[LDA] hexagonal hafnium diboride(11-20) surface, 6.3 Å thick film: density of states within about 0.2 eV of the Fermi level = 0.376 states/eV per atom